Computed values

r²SCAN run on initially clean MgO(100) in which O is replaced by 2 F, 0.7 per square nanometre, recoil ejection of MgF2 from the surface, outward kick normal to the surface on all of MgF2 including shared ligands, 4 Mg-O and 5 F-Mg bonds to the surface, Mg 1.41 Å below the highest atom, A = 1.41 nm², T = 0 K finished: mean Bader charge of the O bonded to it (before the kick) = -1.66 e